Calculated properties

GeCrTe3, free-standing 2D crystal
functional: MS2
electron affinity (EA): 4.7 eV

AlInCdS4, free-standing 2D crystal
functional: GGA-PBE
remark: doubtful
electron affinity (EA): 4.3 eV

ZrSnS4, sheet, on the lattice of ZrSnSe4
functional: HSE06
electron affinity (EA): 6.1 eV

antimony trisulfide, free-standing 2D crystal, on the lattice of Sb2Se3
functional: r²SCAN
electron affinity (EA): 4.5 eV

germanium carbide, free-standing 2D crystal, +1.6% uniaxial strain along a shortest lattice vector, other dimensions held
functional: GGA-PBEsol
electron affinity (EA): 2.9 eV

TlI, sheet, +2% biaxial strain in its plane
functional: r²SCAN
electron affinity (EA): 2.4 eV

arsenic, free-standing 2D crystal, +1% uniaxial strain in its plane, at right angles to a shortest lattice vector
functional: HSE06
electron affinity (EA): 3.6 eV

molybdenum diselenide, free-standing 2D crystal
functional: r²SCAN
electron affinity (EA): 4.1 eV

tin monoxide, free-standing 2D crystal, +3% uniaxial strain along a shortest lattice vector
functional: r²SCAN
electron affinity (EA): 2.4 eV

tin monosulfide, free-standing 2D crystal, on the lattice of SnSe
functional: SCAN
electron affinity (EA): 3.4 eV

SbBiSe2Te, sheet
functional: GGA-PBE
remark: doubtful
electron affinity (EA): 4.2 eV

WMoS4, sheet, on the lattice of WMoSe4
functional: HSE06@PBE
electron affinity (EA): 4.4 eV